DFT results

trigonal CaY$_{2}$S$_{3}$ (P$\bar{3}$m1) / r²SCAN / calculated band gap 0.0 eV
ilmenite-type TiSnO$_{3}$, start: r²SCAN, carriers: holes / G₀W₀@r2SCAN / hole mass by G0W0, in the lightest direction 0.52 mₑ / hole mass by G0W0, in the heaviest direction 0.52 mₑ / assured density-of-states mass of the holes by G0W0 0.51 mₑ / complexity factor of the holes by G0W0 1.0 / assured complexity factor of the holes by G0W0 1.0
Ba2AgO4 (I4/mmm) / r²SCAN / density 6.56 g/cm³ / energy above competing phases 43 meV/atom / cohesive energy 4.38 eV/atom / states at Fermi level 0.09 per eV per atom
K15Bi17O32 (C2) / r2SCAN+rVV10 / density 6.52 g/cm³ / energy above competing phases 34 meV/atom / cohesive energy 3.80 eV/atom